Simulation summary

SnGeC in F222, no. 22 was studied in r²SCAN (remark: doubtful: the cell and its end members may not have kept one structure), where its alloy formation enthalpy from the I-4m2 parent compounds Ge₂C and Sn₂C equals 106.5 meV atom⁻¹.